| crystal | space group | system | functional | remark | e²qQ/h (⁹¹Zr) [MHz] | EFG asymmetry parameter η | spin density integrated over the atom's Voronoi cell [electrons] | local s-channel spin population (PAW-sphere projection) [electrons] | p-projected spin magnetization within the atom's PAW sphere [electrons] | d-orbital spin population in the atom's PAW sphere [electrons] |
|---|---|---|---|---|---|---|---|---|---|---|
| monoclinic ZrO2 | P21/c | Ba on Zr's site, charge -1, spin 1/2, about C1 symmetry, nucleus: Zr with 7 O at 2.01 to 2.74 Å, 2.74 Å from the atom with the most spin | HSE06 | this charge is never the stable one | 30.4 | 0.78 | -0.012 | -0.002 | -0.001 | -0.009 |